compound  space group  system  theory  result
MoWTi2C3  P1, #1  Cr-for-Ti substitution (site 2 of 2), site fraction 1/8  DFT (r2SCAN)  average DOS within approximately ±0.4 eV of the Fermi level 0.366 states/eV per atom
ZrSeH2  R3m  -  GW (G₀W₀@PBEsol)  computed E_g 1.01 eV
Al2InC(10-10)  P63/mmc, #194  t_film = 5.4 Å  DFT (r2SCAN)  γ_surf 0.91 J m⁻²
HfCs2BrI5  I4mm, #107  -  hybrid DFT (HSE06)  computed width of the largest electronic gap close to E_F 3.097 eV; computed occupied-unoccupied gap 3.097 eV